DFT results

[HSE06] Zn4MnSe4Te (space group I-4, No. 82), at the lattice parameters of Cd4MnSe4Te: elastic stiffness constant C44 = 24.22 GPa, maximum site-projected spin moment = 4.699 μ_B, Poisson's ratio (Hill) = 0.167, speed of sound (longitudinal, polycrystalline) = 3.485 km s⁻¹, transverse elastic wave velocity in the polycrystal = 2.204 km s⁻¹, elastic Debye temperature θ_D = 233.7 K
[r2SCAN+SOC] FeIr3 (space group Pm-3m, No. 221), at the lattice parameters of UIr3: net magnetization = 1.1 μ_B/atom
[SevenNet-l3i5 (machine-learned potential)] TiTa2Al2 (space group P4/mbm, No. 127): B_0 = 155 GPa
[BLYP] LaRuIrAsP (space group Imm2, No. 44): density of states within about 0.4 eV of the Fermi energy = 0.536 states/eV per atom
[TPSS] Nb2MoRu (space group P4/mmm, No. 123): density of states within about 0.2 eV of the Fermi energy = 0.474 states/eV per atom
[HSE06] chalcopyrite-type zinc germanium phosphide, -1.5% (110) biaxial strain: lattice strain perpendicular to the (110) planes = 0.828 %
[PET-OMat-S (machine-learned potential)] K3In2Br5 (space group I4/mmm, No. 139), -3.6% biaxial strain in (100), no Poisson relaxation: total energy per atom referenced to zero strain = 11.70 meV per atom, mean in-plane stress σ_∥ (positive = tensile) = -1.486 GPa
[PBEsol] NaBaAs (space group P-62m, No. 189): lowest optical phonon frequency at Γ (imaginary shown as negative) = 67.00 cm⁻¹
[HSE06] RaAgSF (space group P4/nmm), +3% uniaxial strain along [001]: average Poisson strain = -0.943 %
[RPA@r2SCAN] MoZrNbN2 (space group R3m, No. 160): formation energy = -1.0 eV/atom
[N12] SnMo3Se2Te6 (space group P3m1, No. 156) (remark: doubtful: it includes the strain energy of another functional's geometry): formation energy = -0.3 eV/atom
[PET-OMat-S (machine-learned potential)] ordered Hg0.25Cd0.75S0.75Te0.25 (space group R3m, No. 160): Voigt–Reuss–Hill shear modulus = 15.77 GPa, E_VRH = 42.46 GPa, elastic stiffness constant C11 = 69.75 GPa, elastic stiffness constant C12 = 33.31 GPa, elastic stiffness constant C13 = 32.32 GPa, elastic stiffness constant C33 = 78.94 GPa
[MACE-MPA-0 (machine-learned potential)] Sc2TiAs3 (space group P-3m1, No. 164): formation energy = -1.2 eV/atom
[SOGGA11] ordered In0.25Ga0.5Al0.25As (space group P-42m, No. 111): cell volume per atom = 24 Å^3/atom
[PBEsol+SOC] C8H5NiS5 (space group P21, No. 4), P = 6 GPa: maximum site-projected spin moment = 0.305 μ_B, maximum absolute local orbital moment = 0.019 μ_B
[HSE06] magnesium boron nitride (space group P4/mmm, No. 123), -2% (001) biaxial strain: unit-cell edge length a = 3.015 angstrom, lattice parameter c = 7.919 angstrom, ρ_calc = 2.901 g/cm³, mean nearest-neighbor separation = 1.747 angstrom, shortest center-to-vertex distance in the N coordination polyhedron = 1.336 angstrom, distance from nitrogen to the furthest atom in its first coordination sphere = 2.132 angstrom; vs measured: Mg3BN3 (hexagonal, Mg3BN3(I), low-pressure phase, P63/mmc): density = 2.4 g/cm³ (calculated from lattice parameters)
[HSE06] Nb4Co3Ni3Al2 (space group Pm, No. 6): density of states within about 0.4 eV of the Fermi energy = 0.756 states/eV per atom
[PBEsol] Ir2CuZn5 (space group I4/mmm, No. 139): density of states within about 0.2 eV of the Fermi energy = 0.386 states/eV per atom
[BEEF-vdW] Al6Se3S2 (space group R-3m), on the lattice of In6Se3S2: density of states within about 0.4 eV of the Fermi energy = 0.186 states/eV per atom
[r2SCAN] Mg4CuPdGe2 (space group P-6m2), +1% uniaxial strain along [1-100]: unit-cell edge length a = 4.359 angstrom, lattice parameter c = 8.679 angstrom, ρ_calc = 4.835 g/cm³, mean nearest-neighbor separation = 2.683 angstrom, shortest center-to-vertex distance in the Pd coordination polyhedron = 2.503 angstrom, distance from palladium to the furthest atom in its first coordination sphere = 2.514 angstrom
[B1WC] Cs5AuAs2 (space group R-3m): calculated band gap = 1.5 eV
[rVV10] UCuGe (space group P-6m2, No. 187): density of states within about 0.2 eV of the Fermi energy = 1.924 states/eV per atom, average Fermi velocity = 0.879 10⁵ m/s, spin polarization near the Fermi level = 79.28 %, maximum site-projected spin moment = 2.290 μ_B
[r2SCAN+D3(BJ)] C4H11NO2Te (space group Pmn21, No. 31), P = 3 GPa: distance from hydrogen to the furthest atom in its first coordination sphere = 1.095 angstrom, volume strain ε_V = -14.64 %
[r2SCAN] cesium fluorosilicate (space group Fm-3m, No. 225), +2% biaxial strain in (111), no Poisson relaxation: calculated band gap = 7.9 eV